First-principles data

- polar orthorhombic (Pca21) Hf0.5Zr0.5O2 with Cd on 3.12% of the cation sites and compensating vacancies on 1.56% of the O sites, fully relaxed Zr16Hf15CdO63 supercell, one special quasi-random structure: r2SCAN+rVV10 (remark: not checked against measurements) mean high-frequency relative permittivity 4.88
- Ge-substituted ZrO2 (monoclinic, P21/c) with a Ge cation fraction of 3.12%, fully relaxed Zr31GeO64 supercell, one special quasi-random structure: LDA (remark: not checked against measurements) mean high-frequency relative permittivity 5.28
- P21/c ZrO2 with 12.5% of the cations replaced by Ga and 12.5% by Nb, fully relaxed Zr24Ga4Nb4O64 supercell, one special quasi-random structure: LDA (remark: not checked against measurements) mean high-frequency relative permittivity 5.46
- t-phase Hf0.5Zr0.5O2 (P42/nmc) with 3.12% Sr (cation-site basis) and 1.56% compensating O vacancies (O-site basis), epitaxially strained to the (001) plane of the polar phase at 0% biaxial strain, in its own lowest-energy orientation, single Zr16Hf15SrO63 SQS: r²SCAN (remark: not checked against measurements; the tetragonal cell is distorted, and is tetragonal only on average) mean high-frequency relative permittivity 4.81
- P21/c ZrO2 with 6.25% of the cations replaced by In and 6.25% by Ta, fully relaxed Zr28In2Ta2O64 supercell, one special quasi-random structure: r²SCAN (remark: not checked against measurements) mean high-frequency relative permittivity 4.87
- tetragonal (P42/nmc) HfO2 with Al on 6.25% of the cation sites and compensating vacancies on 1.56% of the O sites, clamped to the polar phase's (001) plane at +2% biaxial strain, in its own lowest orientation, one quasi-random Hf30Al2O63 cell: LDA (remark: not checked against measurements; the tetragonal cell is distorted, and is tetragonal only on average) mean high-frequency relative permittivity 4.99
- tetragonal Hf0.5Zr0.5O2 in P42/nmc with Al at 6.25% and Si at 3.12% of the cation sites and O vacancies at 1.56% of the O sites for charge neutrality, fully relaxed Zr15Hf14Al2SiO63 supercell, one special quasi-random structure: r2SCAN+rVV10 (remark: not checked against measurements; the tetragonal cell is distorted, and is tetragonal only on average) mean high-frequency relative permittivity 4.72
- monoclinic (P21/c) ZrO2 with La on 6.25% of the cation sites and compensating vacancies on 1.56% of the O sites, stress-free, one quasi-random Zr30La2O63 cell: r2SCAN+rVV10 (remark: not checked against measurements) mean high-frequency relative permittivity 4.87
- tetragonal P42/nmc Hf0.5Zr0.5O2 with Si substituting 6.25% of the cations, epitaxially strained to the (001) plane of the polar phase at -2% biaxial strain, in its own lowest-energy orientation, single Hf15Zr15Si2O64 SQS: LDA (remark: not checked against measurements; the tetragonal cell is distorted, and is tetragonal only on average) mean high-frequency relative permittivity 5.19
- layer-doped t-HfO2 (P42/nmc, Si cation fraction 12.5%, adjacent cation planes parallel to the polar phase's bc plane filled in succession), variable-cell relaxation to zero stress, Hf28Si4O64 supercell: LDA (remark: not checked against measurements; the tetragonal cell is distorted, and is tetragonal only on average) mean high-frequency relative permittivity 4.96
- monoclinic (P21/c) Hf0.5Zr0.5O2 with Al on 12.5% of the cation sites, Ti on 6.25% of the cation sites and compensating vacancies on 3.12% of the O sites, stress-free, one quasi-random Hf13Zr13Al4Ti2O62 cell: PBEsol (remark: not checked against measurements) mean high-frequency relative permittivity 5.00
- tetragonal (P42/nmc) HfO2 with Al on 12.5% of the cation sites and compensating vacancies on 3.12% of the O sites, with the dopants clustered on neighbouring sites, variable-cell relaxation to zero stress, Hf28Al4O62 supercell: PBEsol (remark: not checked against measurements; the tetragonal cell is distorted, and is tetragonal only on average) mean high-frequency relative permittivity 4.84
- tetragonal Hf0.5Zr0.5O2 in P42/nmc with Gd at 3.12% and Sc at 3.12% of the cation sites and O vacancies at 1.56% of the O sites for charge neutrality, fully relaxed Hf15Zr15GdScO63 supercell, one special quasi-random structure: PBEsol (remark: not checked against measurements) mean high-frequency relative permittivity 5.33